Simulation summary

monoclinic Y2O3 (space group C2/m), (20-1) surface, ending in O over O and 2 Y, from the bulk band edges
functional: r2SCAN
ionization energy: 6.52 eV

BaHo2PdO5 (space group P4/mbm), (100) surface, ending in Ho over 2 O, from the bulk band edges
functional: HSE06
remark: 4f levels left out
ionization energy: 3.75 eV

geikielite (magnesium titanate), (0001) facet, Mg termination above 3 O, from the bulk band edges
functional: HSE06
ionization energy: 6.81 eV

(110)-oriented thortveitite-type magnesium pyroarsenate surface (space group C2/m), 2 O termination above Mg, from the bulk band edges
functional: r2SCAN
ionization energy: 8.08 eV

BaMg2O3 (space group Immm), (101) surface, ending in half a plane of Ba over O, from the bulk band edges
functional: r2SCAN
ionization energy: 3.28 eV

(21-1)-oriented monoclinic GdY15O24 surface (space group C2), 3 O termination above 3 O, 3 O, 3 O and 6 Y, from the bulk band edges
functional: HSE06
ionization energy: 6.82 eV

(130)-oriented orthorhombic Ba2ZnSb2 surface (space group Ibam), Ba termination above Sb and BaSb, from the bulk band edges
functional: HSE06
ionization energy: 2.89 eV

(111)-oriented monoclinic GdCu2O4 surface (space group C2/c), Cu termination above O, from the bulk band edges
functional: HSE06
ionization energy: 5.86 eV